* initially bare α-quartz SiO2(0001), closed by siloxane bridges, then modified (added HCl: 3.5 per nm²), recoil ejection of OH from the surface, kick along the outward normal to the group OH as a whole, which has 1 O-Si bond to the surface and whose O lies 0.72 Å below the highest atom, 1.44 nm² cell at 0 K: r2SCAN (remark: not checked against measurements) rigid separation energy of neutral OH from the surface (no atoms relaxed) 5.92 eV
* reconstructed amorphous Al₂O₃ with OH, plus 0.9 HCl per nm², recoil ejection of AlCl from the surface, kick along the outward normal to the group fragment of 1 Al and 1 Cl as a whole, which has 4 Al-O bonds to the surface and whose Al lies 2.50 Å below the highest atom, 1.11 nm² cell at 0 K, one trajectory after a recoil of 20.39 eV: r2SCAN molecular dynamics (remark: a learned potential made the glass) rise of the fragment of 1 Al and 1 Cl (at 65.42 fs) 3.51 Å, rise of the fragment of 1 Al and 1 Cl (at 80.42 fs) 4.05 Å, rise of the fragment of 1 Al and 1 Cl (at 93.92 fs) 4.51 Å